compound & space group & theory & result \\
\hline
ZnCdO2 & P4/mmm & RPBE & formation energy from the elements -1.07 eV per atom \\
SnSi5C3Ge3 & P3m1, #156 & PBE & density of states within about 0.4 eV of the Fermi energy 0.128 states/eV per atom \\